When Ti2Se (P4/nmm) is calculated with DFT (r2SCAN), the incompressibility is 48 GPa. When Fe4Al2GeSi (P1) is calculated with DFT (r2SCAN), the incompressibility is 147 GPa. We ran DFT (r2SCAN) on niobium digermanide (Cmcm) and found that its density is 7.87 g/cm3, its E<sub>coh</sub> per atom is 4.91 eV atom⁻¹ and its total DOS at the Fermi energy is 0.505 per eV per atom. As measured, NbGe2 (CrSi2 type, P6222) has a density of 8.295 g/cm³ (X-ray density). When lanthanum zinc phosphide (La<sub>2</sub>Zn<sub>3</sub>P<sub>4</sub>) (Pmn2<sub>1</sub>) is calculated with PET-MAD, harmonic, on a structure that the potential relaxed and DFT didn't, the wavenumber of the lowest-lying q = 0 optical phonon computed with an ML potential (negative for an unstable mode) is 54 cm⁻¹, the highest Γ-point phonon frequency without LO-TO splitting (machine-learning potential) is 342 cm⁻¹, the lowest cell-doubling zone-boundary phonon frequency (MLIP, imaginary modes shown as negative) is 39 cm⁻¹, the imaginary soft-mode frequency from an ML potential (most negative value, 0 if none) is 0 cm⁻¹, the MLIP maximum phonon frequency is 342 cm⁻¹ and the first moment of the normalised phonon DOS from a machine-learned potential is 178 cm⁻¹.